Calculations on Zn5Cd2S7 in R3m with HSE yield a computed widest gap near the Fermi level of 2.582 eV and a computed gap between filled and empty levels of 2.582 eV.

With HSE, we obtain for AlGa5N6 in Pm a computed widest gap near the Fermi level of 3.338 eV and a computed gap between filled and empty levels of 3.338 eV.

Calculations on SnGe2SSe2 in P3m1 with HSE yield a computed widest gap near the Fermi level of 0.433 eV and a computed gap between filled and empty levels of 0.433 eV.

Calculations on Al_Hg in ZnHgMg2Te4 in P-4m2 (1 in 4) with HSE yield a computed widest gap near the Fermi level of 1.749 eV and a computed gap between filled and empty levels of 0.000 eV.